Calculated properties

At the r2SCAN meta-GGA level, RhPt<sub>3</sub>Ga<sub>2</sub> [Pmc2<sub>1</sub>] shows a ΔE<sub>f</sub> of -0.56 eV per atom.

At the r2SCAN meta-GGA level, La<sub>2</sub>Co<sub>2</sub>Zn [C2/c] shows a ΔE<sub>f</sub> of -0.04 eV per atom.